## Si0.5Ge0.5(100)-(2×1), with one Cl on each dimer atom, etch step (*Si)2GeCl2 + Cl(g) → (*Si)GeCl3 + *Si• (Cl• breaking the Ge-Si back bond, from the Ge side; once the site has reacted with 1 Cl2), at a site where one Ge atom starts bonded to Cl at 2.14, Cl at 2.24, Si at 2.37, Si at 2.46 Å, 1.22 nm² cell
HSE06-D3(BJ)//r2SCAN+rVV10 results
remark: not checked against measurements; includes the strain of a crowded layer; one random arrangement of the alloy; the path was followed in a higher electronic state; without the halogen atom's spin-orbit coupling
E(product) − E(separated reactants): -1.99 eV

## decomposition of adsorbed SiCl₂CH₂CHCH₂ to adsorbed CH₂CHCH₂ and adsorbed SiCl₂ on Co/Si-terminated CoSi(100)
r2SCAN+rVV10//rev-vdW-DF2 results
remark: not checked against measurements; the slab's lower magnetic state isn't used
ΔE of reaction with adsorbates at infinite separation: 0.23 eV

## porous organosilicate glass (SiCOH) with a CH3:Si ratio of 2:3 (Si₂₇C₁₈O₄₅H₅₄ model), reaction Si-O + HCl → Si-Cl + H-O of one molecule with one Si-O bond, representative scissile bond of 1.61 Å, attacked Si center 4-fold coordinated by O, departing O 2-fold by Si with a bond angle of 149°
r2SCAN+rVV10 results
remark: this method missed its lab check on reaction energies; the glass is a bond-switching model
ΔE_rxn (vs. free molecule + empty glass, negative = favourable): 0.58 eV

## the reaction Rh(cod)* → Rh* + cod* on Rh(211), cod: 1,5-cyclooctadiene
r2SCAN+rVV10//rev-vdW-DF2 results
remark: this method puts whole depositions too far uphill; the slab's lower magnetic state isn't used
ΔE of reaction with adsorbates at infinite separation: 0.16 eV

## Si(100)-(2×1), with one H on each dimer atom, etch step (*Si)SiH3 + H(g) → *Si• + SiH4(g) (H• breaking the last Si-Si back bond; once the site has reacted with 2 H2), 1.18 nm² cell
rev-vdW-DF2//r2SCAN+rVV10 results
remark: not checked against measurements
energy of reaction between the separated reactants and the separated products: -1.49 eV
reaction energy to the adsorbed products, referenced to the separated reactants, excluding desorption: -1.75 eV
E_des(product): 0.26 eV

## CH₃* -> CH₂* + H* on RhSi(011) with the MnP structure, Si-terminated, in the b < a < c setting
r2SCAN+rVV10//rev-vdW-DF2 results
remark: not checked against measurements
ΔE of reaction with adsorbates at infinite separation: 0.81 eV

## bare W(110) surface, reaction HfCl4 → HfCl3* + Cl* at a full inhibitor layer of butanoic acid (bound by nPrCOOH → C4H7O* + O* + ½ H2; 4.0 per nm²), 1.48 nm² supercell
r2SCAN+rVV10 results
remark: not checked against measurements; the inhibitors move aside, over an unknown barrier
reaction energy before product desorption, relative to the separated reactants: -1.12 eV

## reaction Mo((CH3)3CN)2(N(CH3)2)* → Mo((CH3)3CN)2* + N(CH3)2* on Si-terminated hexagonal MoSi2(10-11)
r2SCAN+rVV10//rev-vdW-DF2 results
remark: this method puts whole depositions too far uphill
ΔE of reaction with adsorbates at infinite separation: -0.62 eV